Compound, System, Functional, Remark, C_Q(¹⁷O) [MHz]
low-density a-InGaZnO₄ model with ρ = 5.24 g·cm⁻³, "O atom (bonded to 1 In, 1 Ga and 1 Zn at 1.82 to 2.05 Å), non-defective cell, melt-quench realization 8", r2SCAN with semicore states, such values missed their lab check; a learned potential made the glass, 5.84